According to r2SCAN meta-GGA, a carbon–nitrogen defect pair (C_O–N_O) in monoclinic ZrO2 in P21/c (in its lowest form at each charge) (remark: its two charges lie on unlike sites or axes; not checked against measurements) has a (2+/+) thermodynamic transition level above the valence band edge of 2.48 eV, a pressure coefficient of the (+2/+1) transition level relative to the valence band maximum of 6 meV/GPa and a pressure derivative of the (+2/+1) level depth below the conduction-band minimum of -5 meV/GPa.

At the DD-r²SCAN level, vanadium substituting for gallium in monoclinic InGaZnO4 in P2/m (with its cations ordered, in its lowest form at each charge) (remark: not checked against measurements) shows a (2+/+) thermodynamic transition level above the valence band edge of 1.78 eV, a pressure coefficient of the (+2/+1) transition level relative to the valence band maximum of -18 meV/GPa and a pressure derivative of the (+2/+1) level depth below the conduction-band minimum of 41 meV/GPa.

According to HSE06 hybrid DFT, C on As's site next to a vacancy of As in zinc-blende GaAs in F-43m (in its lowest form at each charge) (remark: the pair may not be bound) has a (0/2-) thermodynamic transition level above the valence band edge of 1.14 eV, a pressure coefficient of the (0/-2) transition level relative to the valence band maximum of -44 meV/GPa and a pressure derivative of the (0/-2) level depth below the conduction-band minimum of 161 meV/GPa.

According to dielectric-dependent range-separated hybrid r²SCAN, (CH)_S in free-standing monolayer 2H-MoS2 (remark: depends on the cell's size; a charge is only barely stable; such values missed their lab check) has a (+/0) thermodynamic transition level above the valence band edge of 0.09 eV, a (+/0) thermodynamic transition level below the conduction band edge of 2.66 eV and a vacuum-referenced (+1/0) charge transition level of -6.57 eV.

According to DD-r²SCAN, sulfur substituting for oxygen (S_O) in MgO (net spin 0 μB at charge +2 and 1 μB at charge +1) has a (2+/+) thermodynamic transition level above the valence band edge of 1.47 eV and a (2+/+) thermodynamic transition level below the conduction band edge of 7.15 eV.

At the r²SCAN with HSE06 band edges level, interstitial W in BN in F-43m (remark: a lower state may be missing; not converged with the cell's size; spin-orbit coupling matters here, and is left out; less sure for a partly filled d or f shell; the host's gap may be too narrow) shows a (+/0) thermodynamic transition level above the valence band edge of 2.59 eV and a (+/0) thermodynamic transition level below the conduction band edge of 3.20 eV.

As measured, Si (Fd-3m) has a defect level below the conduction band of 0.61 eV (for S, double donor, singly ionized state, isolated substitutional), a defect level below the conduction band of 0.59 eV (for S, double donor, S+ to S2+, substitutional), a defect level below the conduction band of 0.53 eV (single crystal, for S, S+ level (singly ionised sulfur), donor, thermal emission activation energy, DLTS Arrhenius plot) and a defect level below the conduction band of 0.3 eV (single crystal, for S, S0 level (neutral sulfur), donor, thermal emission activation energy, DLTS Arrhenius plot). At the HSE06 hybrid DFT level, sulfur on a lattice site (S_Si) in Si shows a (2+/+) thermodynamic transition level above the valence band edge of 0.46 eV, a (2+/+) thermodynamic transition level below the conduction band edge of 0.68 eV, a (+/0) thermodynamic transition level above the valence band edge of 0.84 eV and a (+/0) thermodynamic transition level below the conduction band edge of 0.30 eV.

According to HSE06 hybrid DFT, chromium substituting for aluminum (Cr_Al) in monoclinic ScAl7N8 in Cm (an ordered alloy, on the 2a site with 4 N neighbours at a mean 1.91 Å) (remark: less sure for a partly filled d or f shell; the host's gap may be too narrow; this method missed its lab check) has a (2+/+) thermodynamic transition level above the valence band edge of 0.54 eV, a (2+/+) thermodynamic transition level below the conduction band edge of 4.84 eV, a (+/0) thermodynamic transition level above the valence band edge of 2.41 eV, a (+/0) thermodynamic transition level below the conduction band edge of 2.96 eV, a (0/-) thermodynamic transition level above the valence band edge of 3.39 eV and a (0/-) thermodynamic transition level below the conduction band edge of 1.98 eV.

At the PBEsol on r²SCAN geometries level, an extra Ru atom in organosilicate glass (SiCOH) with CH2 as a quarter of its bridges (mean over cells' lowest sites) (remark: not checked against measurements; the glass is a bond-switching model; an electronic state is unsure; this method may prefer other sites; inside a band) shows a (3+/2+) thermodynamic transition level above the valence band edge of -0.83 eV.

According to HSE06 hybrid DFT, cobalt in an interstitial position (Co_i) in 3C-SiC (remark: a lower state may be missing; less sure for a partly filled d or f shell; a charge may not be stable; this method missed its lab check) has a (2+/+) thermodynamic transition level above the valence band edge of 0.24 eV and a (2+/+) thermodynamic transition level below the conduction band edge of 1.99 eV.

According to DD-RSH-CAM, Fe on Ta's site in Ta3N5 in Cmcm (on the 4c site with 6 N neighbours at a mean 2.08 Å) (remark: less sure for a partly filled d or f shell; a charge may not be stable; this method missed its lab check) has a (4+/3+) thermodynamic transition level above the valence band edge of 0.01 eV and a (4+/3+) thermodynamic transition level below the conduction band edge of 2.29 eV.

At the r2SCAN meta-GGA level, interstitial In in organosilicate glass (SiCOH) with a CH3/Si ratio of 2/3 (mean over cells' lowest sites) (remark: not checked against measurements; the glass is a bond-switching model) shows a (+/0) thermodynamic transition level above the valence band edge of 4.49 eV.

At the r²SCAN with HSE06 band edges level, silicon in an interstitial position (Si_i) in monoclinic HfO2 (remark: a lower state may be missing; an unsure finite-size correction; the host's gap may be too narrow) shows a (4+/2+) thermodynamic transition level above the valence band edge of 3.19 eV and a (4+/2+) thermodynamic transition level below the conduction band edge of 2.49 eV.

At the dielectric-dependent range-separated hybrid r²SCAN level, Fe adatom on free-standing monolayer 2H-WS2 (remark: such values missed their lab check) shows a (+/0) thermodynamic transition level above the valence band edge of 1.74 eV, a (+/0) thermodynamic transition level below the conduction band edge of 1.19 eV and a vacuum-referenced (+1/0) charge transition level of -4.69 eV.

According to r²SCAN with HSE06 band edges, copper in an interstitial position (Cu_i) in zircon-type ZrSiO4 (remark: a lower state may be missing; less sure for a partly filled d or f shell; the carriers may be the host's own; the host's gap may be too narrow) has a (2+/+) thermodynamic transition level above the valence band edge of 2.07 eV and a (2+/+) thermodynamic transition level below the conduction band edge of 4.37 eV.

According to rev-vdW-DF2, free-standing Janus MoSSe ML (2H) containing P at one Se site (remark: such values missed their lab check) has a (+/0) thermodynamic transition level above the valence band edge of -0.31 eV, a (+/0) thermodynamic transition level below the conduction band edge of 1.93 eV, a vacuum-referenced (+1/0) charge transition level of -6.18 eV, a (0/-) thermodynamic transition level above the valence band edge of 0.46 eV, a (0/-) thermodynamic transition level below the conduction band edge of 1.15 eV and a vacuum-referenced (0/-1) charge transition level of -5.40 eV.